First-principles data

GGA-PBEsol gives GeHfO3 (R3m) an optical birefringence (extraordinary minus ordinary) of -0.093.

GGA-PBEsol predicts that ZnHfN2 (R-3m) (remark: doubtful: two programs disagree under PBEsol) has an optical birefringence (extraordinary minus ordinary) of 0.080.

r²SCAN predicts that Ca2CdTe3 (P-3m1) (remark: doubtful: two programs disagree under PBEsol) has an optical birefringence (extraordinary minus ordinary) of -0.046.

GGA-PBEsol predicts that Au4Cs3Na (Pm-3m) has an optical birefringence (extraordinary minus ordinary) of 0.000.

r²SCAN predicts that CdMg2Te4Zn (P-4m2) (at 1.5 GPa) (remark: doubtful: two programs disagree under PBEsol) has an optical birefringence (extraordinary minus ordinary) of -0.018.

r²SCAN gives AsCu3 (Pm-3m) an optical birefringence (extraordinary minus ordinary) of 0.000.

GGA-PBEsol gives LiNa2Sb (F-43m) an optical birefringence (extraordinary minus ordinary) of 0.000.

GGA-PBEsol predicts that RbMgAgTe2 (I-4m2) (+1% uniaxial strain along [001], other dimensions held) (remark: doubtful: two programs disagree under PBEsol) has an optical birefringence (extraordinary minus ordinary) of -0.141.

GGA-PBEsol gives AgF6Rb2Rh (Fm-3m) an optical birefringence (extraordinary minus ordinary) of 0.000.

GGA-PBEsol predicts that AgSe2Y (P3m1) (remark: doubtful: two programs disagree under PBEsol) has an optical birefringence (extraordinary minus ordinary) of -0.092.